When orthorhombic AlCsSO (Imma, no. 74) is calculated with MACE-MPA-0 (machine-learned potential) (remark: doubtful: the cell and its end members may not have kept one structure), the mixing enthalpy with respect to Fd-3m CsAlO<sub>2</sub> and Fd-3m CsAlS<sub>2</sub> is -33.48 meV per atom.
When the neutral Ga vacancy (V<sub>Ga</sub>) in a sheet of GaTe (36-atom simulation cell, biaxially strained in-plane by +2.4%) is calculated with DFT (LDA), the net spin magnetisation per cell is 1 μB and the largest local magnetic moment (spin contribution) is 0.257 μB.
We ran DFT-PBE on a neutral Pt-on-Ru antisite in RuPt2 (Immm) (27-atom cell) and found that its average displacement of first-nearest-neighbor atoms away from the defect site is 0.030 Å and its greatest distance moved by any host atom is 0.070 Å.
We ran DFT-PBE on a (010)-oriented orthorhombic Cs<sub>3</sub>OCl surface (Pnma, no. 62) (t<sub>film</sub> = 4.5 Å) and found that its average nearest-neighbour interatomic distance is 2.801 Å, its film thickness t from the outermost nuclear positions is 3.604 Å and its min. internuclear distance is 2.592 Å.
We ran r2SCAN+SOC on a (100)-oriented monoclinic Ag<sub>2</sub>Mo<sub>3</sub> surface (C2/m, no. 12) (t<sub>film</sub> = 13.6 Å) (remark: doubtful: it includes the strain energy of another functional's geometry) and found that its surface energy is 2.60 J/m².
When cubic AlCo<sub>2</sub>V (Fm-3m, no. 225) is calculated with DFT-r2SCAN (remark: doubtful: the average over energy may be far from the value at the Fermi level itself, and can even change the other way), the spin polarization near the Fermi level is 88.70 %.
When a (001)-oriented ullmannite-type NiSbSe surface (t<sub>film</sub> = 9.0 Å) is calculated with MACE-MPA-0 (machine-learned potential), the surface energy is 0.50 J/m².
We ran PET-OMat-S (machine-learned potential) on a (110)-oriented chalcopyrite SnCdAs<sub>2</sub> surface (t<sub>film</sub> = 8.6 Å) and found that its surface energy is 0.44 J/m².
When orthorhombic Al<sub>2</sub>Sc<sub>2</sub>YN<sub>5</sub> (Immm, no. 71) is calculated with SevenNet-l3i5+D3(BJ) (machine-learned potential), the cell volume per atom is 11.0 Å³/atom.
We ran DFT-HSE06 on a nanosheet of rhombohedral SnSb<sub>2</sub>Te<sub>4</sub> (R-3m, no. 166) (2-layer slab) and found that its calculated E<sub>gap</sub> is 0.65 eV.
We ran HSE06@PBE on an Al dopant on a Ga site (Al<sub>Ga</sub>) (site 1 of 4) in trigonal Ga<sub>4</sub>Se<sub>3</sub>S (P3m1, no. 156) (on 1 of 16 sublattice sites) and found that its calculated maximum gap around the Fermi energy is 1.688 eV and its calculated occupied-unoccupied gap is 1.688 eV.
We ran SevenNet-0 (machine-learned potential) on a Ga dopant on a C site (Ga<sub>C</sub>) in rhombohedral CdCaC<sub>2</sub>O<sub>6</sub> (R-3, no. 148) (on 1 of 8 sublattice sites) and found that its energy of substitution is 2.13 eV.
When the neutral Si vacancy (V<sub>Si</sub>) in chalcopyrite BeSiN<sub>2</sub> (32-site supercell, all Δμ = 0 relative to the elemental phases) is calculated with PET-MAD-S 1.6 (machine-learned potential), the energy of formation is 9.65 eV.
We ran DFT (LDA) on a (110)-oriented tetragonal WGeSi surface (I4mm, no. 107) (t<sub>film</sub> = 11.6 Å) and found that its surface energy is 2.33 J/m².
When orthorhombic PAsO<sub>4</sub> (Pnma, no. 62) is calculated with rev-vdW-DF2, the conduction-band effective mass is 1.17 mₑ.
When a (0001)-oriented D019 Co<sub>3</sub>Nb surface (t<sub>film</sub> = 6.2 Å) is calculated with DFT-PBEsol, the density of states within about 0.2 eV of the Fermi energy is 1.922 states/eV per atom.
When a (11-20)-oriented trigonal Si<sub>2</sub>CGe surface (P3m1, no. 156) (t<sub>film</sub> = 5.1 Å) is calculated with DFT-PBEsol, the surface energy is 0.72 J/m².
We ran WC on neutral N in an interstitial position (N<sub>i</sub>) in tetragonal Al<sub>4</sub>Sr (I4/mmm, no. 139) (25-atom supercell, Sr-rich conditions) (remark: doubtful: it includes the strain energy of another functional's geometry) and found that its energy of formation is -1.42 eV.
We ran r2SCAN+D4 on rhombohedral InGaAsBi (R3m, no. 160) (remark: doubtful: it includes the strain energy of another functional's geometry) and found that its E<sub>form</sub> is -0.19 eV per atom.
When neutral antisite Ga on the P sublattice (Ga<sub>P</sub>) (site 2 of 3) in orthorhombic Ga<sub>2</sub>In<sub>3</sub>P<sub>3</sub>As<sub>2</sub> (Imm2, no. 44) (30-atom supercell) is calculated with DFT (LDA), the calculated occupied-unoccupied gap is 0.000 eV.
We ran DFT-PBE on a sheet of TaSnS3Se (Pm) (1 layer) and found that its density of states within about 0.2 eV of the Fermi energy is 0.387 states/eV per atom.
We ran DFT-PBEsol on a sheet of Hf2ZrSe4S2 (remark: doubtful: the cell and its end members may not have kept one structure) and found that its mixing energy relative to isostructural Hf<sub>2</sub>ZrSe<sub>6</sub> and Hf<sub>2</sub>ZrS<sub>6</sub> sheets is -0.576 meV per atom.
When neutral antisite C on the Ge sublattice (C<sub>Ge</sub>) (site 2 of 2) in trigonal Si<sub>3</sub>CGe<sub>2</sub> (P3m1, no. 156) (24-atom supercell) is calculated with DFT-PBE, the density of states within about 0.4 eV of the Fermi energy is 0.119 states/eV per atom.
When SnBiSbTe4 (C2/m) is calculated with DFT-PBEsol, the density of states within about 0.4 eV of the Fermi energy is 0.449 states/eV per atom.